Simulation summary

HSE06-D3//r2SCAN+rVV10 gives HBr adsorbate on non-crystalline HfO<sub>2</sub> with an areal density of 6.7 OH groups per nm² (molecular adsorption, coverage 0.84 nm⁻²) (remark: not checked against measurements; one small patch, and a learned potential made the glass; at best metastable, as a reacted form is lower in r2SCAN+rVV10) an electronic adsorption energy ΔE<sub>ads</sub>, exothermic negative of -0.51 eV.
HSE06 on r2SCAN geometries predicts that Ta-doped InGaZnO<sub>4</sub> (R3m, 11.1% of Ga sites substituted, 1.4×10²¹ cm⁻³) (Ga/Zn layer-ordered crystal, periodic neutral dopants, pristine r2SCAN cell, no SOC) (remark: this method missed its lab check) has a calculated shift in bandgap energy from the undoped to the doped crystal (host-like band edges) of -0.137 eV.
ωB97M-V//ωB97X-D3(BJ) predicts that the gas-phase dissociative electron attachment e⁻ + SiMeBr2 → SiMeBr + Br⁻ (remark: not checked against measurements) has a thermochemical reaction threshold ΔE(0 K) of -0.75 eV.
r2SCAN+rVV10 gives the tetragonal P42/nmc phase of HfO<sub>2</sub> with Y (6.25% of cation sites) and Sc (6.25% of cation sites), charge-balanced by vacancies on 3.12% of the O sublattice (zero external stress, random alloy modelled by one Hf<sub>28</sub>Y<sub>2</sub>Sc<sub>2</sub>O<sub>62</sub> SQS) (remark: not checked against measurements; the tetragonal cell is distorted, and is tetragonal only on average) a smallest of the three pseudocubic lattice parameters of 5.091 Å, an intermediate pseudocubic lattice parameter of 5.093 Å and a longest pseudocubic lattice constant of 5.121 Å.
r2SCAN-D4/SMD//B3LYP-D4 gives Y–O bond cleavage in Y(OH)<sub>2</sub>(H<sub>2</sub>O)-OY(OH)<sub>2</sub>(H<sub>2</sub>O) (a cluster model of Y<sub>2</sub>O<sub>3</sub>) by H<sub>2</sub>O<sub>2</sub> in aqueous solution with the reagent's O–O bond left intact (3 additional explicit waters, etchant concentration 1 mol/L, via initial coordination of the entering group to the metal) (remark: this method missed its lab check; includes the metal's uptake of water; the metal may hold too few waters; forms with a further bridge, which can be much lower, were left out) a Gibbs free energy of the reactant complex relative to the separated reactants at 25 °C of -59.6 kJ/mol, a G<sub>rel</sub> of the 1st TS (forming Y–O bond, 25 °C, zero at separated reactants) of -46.8 kJ/mol, a ΔG for forming the first intermediate, with the bond unbroken and a new non-water ligand on the metal, from the separate reactants at 25 °C of -49.9 kJ/mol, a G<sub>rel</sub> of the 2nd TS (2 H transfers, T = 25 °C, zero at isolated reactants) of -45.3 kJ/mol, a second-intermediate free energy referenced to the free reactants (bond not yet broken, entering group other than water bonded to the metal, 25 °C) of -87.8 kJ/mol and a ΔG(separated reactants → Y-O cleavage TS3) at 25 °C of -41.9 kJ/mol.
scalar-relativistic ωB97M-V gives a pair of neutral V and Fe atoms in vacuum (lowest-energy state found, with respect to the isolated atoms) (remark: not checked against measurements) an E<sub>int</sub> at R = 0.2 Å of 11051.9 eV, an E<sub>int</sub> at R = 0.25 Å of 6736.4 eV, an E<sub>int</sub> at R = 0.3 Å of 4307.5 eV, an E<sub>int</sub> at R = 0.35 Å of 2896.5 eV, an E<sub>int</sub> at R = 0.4 Å of 2042.8 eV and an E<sub>int</sub> at R = 0.45 Å of 1488.8 eV.
r2SCAN+rVV10 predicts that polar orthorhombic ZrO<sub>2</sub> (space group 29) with cation-site Sb at 18.8% and compensating O vacancies on 4.69% of the O sublattice (zero external stress, random alloy modelled by one Zr<sub>26</sub>Sb<sub>6</sub>O<sub>61</sub> SQS) has a one third of the trace of the static dielectric tensor at fixed strain of 26.7, a static k value along the long a-axis at fixed strain of 23.5, a strain-clamped static dielectric constant ε<sub>bb</sub> of 28.2 and a static dielectric constant parallel to the polarization axis c at constant strain of 28.3.
r²SCAN predicts that hcp Ru(0001) on both sides of 12.3 N atoms per nm² (stacking from bottom to top, close-packed rows parallel) (remark: this method missed its lab check; an idealized interface) has a W<sub>sep</sub> at the weakest cut of 2.47 J m⁻².
r2SCAN+rVV10//rev-vdW-DF2 gives SiClCH2CHCH2* decomposition to CH2CHCH2* + SiCl* on an Ni-terminated δ-Ni2Si(100) slab with axes labelled so that b < a < c (remark: not checked against measurements) a ΔE of reaction with adsorbates at infinite separation of 0.29 eV.
RPBE//r2SCAN+rVV10 gives the etch step CF4(g) → CF3 (on 1 Ni and 1 O) + F (on 1 Ni) (CF4 breaking its C-F bond) on clean NiO(100) (simulation cell with a 1.38 nm² cross-section parallel to the surface) (remark: not checked against measurements; its electronic state is in doubt; no Hubbard U) an activation energy E<sub>a</sub>, referenced to the adsorbed state of 2.46 eV, a transition-state energy relative to the separated reactants of 2.73 eV, a barrier height for the reverse reaction of 2.19 eV and an overall energy barrier (largest energy rise from any state to any later state) of 2.73 eV.
r2SCAN + Boltzmann transport predicts that LiPt (P-6m2) (remark: this method missed its lab check) has a phonon-limited electrical resistivity along a at 373 K of 4.24 μΩ·cm, an electron-phonon resistivity at 373 K along [001] of 14.8 μΩ·cm and a phonon-limited electrical resistivity at 373 K, averaged over directions of 5.56 μΩ·cm.
When W (Im-3m) is measured, the vacancy formation energy is 4 eV (positron annihilation). r²SCAN predicts that neutral V<sub>W</sub> in W (Im-3m, no. 229) (remark: not checked against measurements) has an energy of formation of 3.56 eV.
ωB97M-V/C-PCM//B3LYP-D4 gives silicon–hydrogen bond scission in SiH<sub>3</sub>-H on reaction with OH⁻ under aqueous conditions (microsolvated by 3 extra waters, 1 mol/L etchant, associative route) (remark: this method missed its lab check) a ΔG<sub>PC</sub> relative to isolated reactants (T = 25 °C) of -70.7 kJ/mol.
PBEsol ΔSCF on r2SCAN+rVV10 geometries predicts that a surface Zn atom (bonded to 4 O; 2.6 Å below the surface's top heavy atom; one of 8 alike) of hydroxylated wurtzite ZnO(10-10), with 3.0 terminal OH, 3.0 bridging OH and 3.0 H2O per nm² (remark: its calibration, in a metal, may not carry over) has a Zn 2p3/2 BE (vs. E<sub>vac</sub>, one-point calibration to experiment) of 1025.79 eV.
r²SCAN predicts that an O atom (bonded to 2 In and 2 Ga; 3.09 Å from the defect) at an O vacancy holding two H (charge +2; as one H on metal and a hydroxyl; the missing O was bonded to 2 In and 1 Ga; nearest metals Ga at 1.8 Å, In at 2.4 Å, Zn at 2.9 Å, In at 3.0 Å and In at 3.7 Å) in amorphous InGaZnO<sub>4</sub> cooled from the melt at 270 K/ps (remark: not checked against measurements; a learned potential made the glass; without the cell's charged background, about 0.2 eV higher per unit of positive charge; with the core hole its sign may differ) has a ΔE<sub>B</sub>(O 1s, initial state) with respect to the pristine-film O average of 0.53 eV and an O 1s binding energy shift without final-state effects, relative to the same atom in the absence of the defect of 0.08 eV.
PBE0-D3(BJ) predicts that the gas-phase reaction VCl3Br → VCl3 + Br has a reactant V-Br distance to the leaving group of 2.272 Å, a sum of Wiberg-Mayer bond orders to the leaving ligand of 1.09, a relaxed force constant of the breaking bond of 232 N/m, a q<sub>Bader</sub>(leaving ligand) in the reactant of -0.42 e and an electronic dissociation energy to frozen fragments of 279 kJ/mol.